tetragonal Al2Ga2InSb5 (I-4m2, no. 119) was studied in PBEsol+D3(BJ), where its enthalpy of formation equals -0.01 eV per atom. Within PET-OMat-S+D3(BJ) (machine-learned potential), rhombohedral ZnSiN2 (R3m, no. 160) is found to have a C44 of 75.59 GPa, a VRH Poisson's ratio of 0.274, a vL (polycrystal) of 7.861 km s⁻¹, a shear sound speed (polycrystalline) of 4.386 km s⁻¹ and a Debye temperature (elastic) of 664.1 K. Within MACE-MPA-0 (machine-learned potential), orthorhombic Pd2La2O3N (Fmmm, no. 69) (remark: without LO-TO splitting) is found to have a top zone-centre optical mode of 637 cm-1. Within PBEsol, monoclinic AgNaY2S4 (Pm, no. 6) is found to have an enthalpy of formation of -1.59 eV per atom. Within HSE06, Pb2OFI (Cmme) is found to have an a of 5.932 Å, a cell length b of 13.74 Å, a cell length c of 5.969 Å, a density of 7.871 g/cm³, an avg. NN distance rNN of 2.613 Å and an average distance between I and its 20 nearest neighbours of 3.931 Å. monoclinic HfRb2F4Cl2 (C2/m, no. 12) was studied in PBEsol (remark: without LO-TO splitting), where its top zone-centre optical mode equals 563 cm-1. Within PBEsol, cubic InAu2Y (Fm-3m, no. 225) (with the lattice vectors of ZrAu2In) is found to have an electronic density of states near the Fermi level (within about 0.2 eV) of 0.381 states/eV per atom, an isotropically averaged Drude plasma energy of 6.388 eV and a bulk resistivity × MFP, directional mean of 11.28 10⁻¹⁶ Ω m². Within PBEsol, hexagonal BaO (P6_3mc, no. 186) is found to have an enthalpy of formation of -2.52 eV per atom. As measured, BaO (Fm-3m) has a formation enthalpy of -548 kJ/mol, or -2.84 eV/atom (298.15 K).